Simulation summary

Q: What does HISS give for Sc₅O₂ (scandium oxide) (P1̄)?
A: The average DOS within approximately ±0.4 eV of the Fermi level is 0.634 states/eV per atom.

Q: What does vdW-DF-C09 give for a Mn substitutional on Co (Mn_{Co}) (next to 2 Co, 4 Cr and 6 Hf) in Hf-Cr-Co compound HfCrCo (Amm2) (1 in 12)?
A: The average DOS within approximately ±0.4 eV of the Fermi level is 1.105 states/eV per atom.

Q: What does r²SCAN+rVV10 give for Mo₃VSe₈ (molybdenum vanadium selenide) (P6̄m2) (remark: doubtful: the average over energy may be far from the value at the Fermi level itself, and can even change the other way)?
A: The average DOS within approximately ±0.4 eV of the Fermi level is 0.116 states/eV per atom and the spin polarization P close to the Fermi level is -19.70 %.

Q: What does HISS give for a neutral Si-on-Mg antisite (Si_{Mg}) in Mg₂LaSi₂ (magnesium lanthanum silicide) (P4/mmm) (40-atom cell)?
A: The average DOS within approximately ±0.4 eV of the Fermi level is 0.285 states/eV per atom.